First-principles data

Q: What does r2SCAN on r2SCAN+rVV10 geometries give for a Hf atom (in C3H9HfO3; bonded to 3 O, and to 2 O of the surface) of the adsorbed product of the step O-H* + Hf(OMe)4 → O-Hf(OMe)3* + MeOH on hydroxylated monoclinic HfO2(-111) surface (2.3 terminal OH/nm², 2.3 bridging OH/nm²) (adsorbate coverage of 0.76 per nm²) (remark: the product may have lower forms)?
A: The Q_Bader of Hf (ground state) is 2.56 e, the Q_Bader of Hf (final state, incl. core-hole charge) is 2.69 e and the adsorbate Bader electron gain in the core-hole state (overstates charge transfer) is 0.42.